tetragonal Nb2W2Mo (I4/mmm)
functional: LDA
unit cell dimension a: 3.169 Å
unit-cell parameter c: 15.93 Å
mass per unit volume: 13.48 g/cm^3
average distance from each atom to its closest neighbor: 2.726 Å
shortest center-to-vertex distance in the Mo coordination polyhedron: 2.740 Å
maximum first-shell bond length around molybdenum: 2.740 Å

orthorhombic Y3VO7 (C222_1)
functional: PBE+U
unit cell dimension a: 7.524 Å
cell parameter along the b axis: 10.37 Å
unit-cell parameter c: 7.312 Å

monoclinic NaScMn4As4 (C2/m), +1% biaxial strain in the (010) plane
functional: GGA-PBEsol
unit cell dimension a: 11.46 Å
cell parameter along the b axis: 3.801 Å
unit-cell parameter c: 7.628 Å
mass per unit volume: 6.222 g/cm^3
average distance from each atom to its closest neighbor: 2.470 Å
shortest center-to-vertex distance in the As coordination polyhedron: 2.343 Å

tetragonal VWO5 (I4mm)
functional: GGA-PBE
unit cell dimension a: 5.129 Å
unit-cell parameter c: 8.998 Å
mass per unit volume: 4.416 g/cm^3
average distance from each atom to its closest neighbor: 1.831 Å